Calculated properties

compound; space group; case; functional; result
Cs₂Sn(IO₃)₆; R3̄; Sn-119 Moessbauer spectrometry; r2SCAN; "Sn IS vs. CaSnO₃ or SnO₂ -0.03 mm/s; tin quadrupole splitting Δ 0.08 mm/s; main component V_zz of the EFG tensor at Sn -0.92 ×10²¹ V/m²; EFG asymmetry parameter η at the Sn site 0.00"
C8H6O2; P21/c; -; r2SCAN+rVV10; "convex hull distance ΔE_hull 256 meV/atom; cohesive energy per atom 5.27 eV per atom; theoretical density 1.50 g/cm3"
MgAu₅Sb; P4/mmm; Sb-121 Moessbauer spectrometry; r2SCAN; "Sb IS vs. InSb -2.32 mm/s; quadrupole coupling eQV_zz at the Sb site -3.67 mm/s; main component V_zz of the EFG tensor at Sb 8.37 ×10²¹ V/m²; EFG asymmetry parameter η at the Sb site 0.00"
LiNpS₂; I4₁/amd; -; r2SCAN; average electron effective mass 0.65 mₑ
SrSe₃; P2₁; -; r2SCAN+rVV10 shifted to the HSE06 gap; "long-wavelength limit of the optical refractive index n_∞ 3.16; electronic dielectric constant 9.97; refractive index at 589 nm 4.72; long-wavelength birefringence 0.913; birefringence at a wavelength of 589 nm 2.397; direct optical absorption onset E_onset at 1 μm⁻¹ 1.90 eV"
C₆H₆ClNO₂; P2₁/m; -; r2SCAN+rVV10; "mean net atomic charge of C from Bader analysis 0.47 e; mean net atomic charge of H from Bader analysis 0.29 e; mean net atomic charge of O from Bader analysis -1.23 e; mean net atomic charge of N from Bader analysis -1.35 e; mean net atomic charge of Cl from Bader analysis -0.77 e"
BaCu₂GaGe; P4/nmm; -; r2SCAN; bulk modulus K 63 GPa
Pr₃Ni₆Si₂; Im3̄m; -; r2SCAN; "mean net atomic charge of Pr from Bader analysis 1.25 e; mean net atomic charge of Ni from Bader analysis -0.44 e; mean net atomic charge of Si from Bader analysis -0.51 e"
lithium aluminum selenide; Pna2₁; -; r2SCAN; "mean net atomic charge of Li from Bader analysis 0.88 e; mean net atomic charge of Al from Bader analysis 2.24 e; mean net atomic charge of Se from Bader analysis -1.56 e"
VOSe; P3m1; -; r2SCAN+rVV10; bulk modulus K 54 GPa
KPtCl₆; C2/c; -; r2SCAN+rVV10; "shortest Pt–Cl bond length 2.31 Å; shortest K–Cl bond length 3.26 Å"
Ra₃MnO₅; I4/mcm; -; r2SCAN+U; "main component V_zz of the EFG tensor at Mn 0.80 ×10²¹ V/m²; EFG asymmetry parameter η at the Mn site 0.00; abs(C_Q) for Mn 6.35 MHz; position of the highest-frequency peak in the manganese NQR spectrum 1.90 MHz"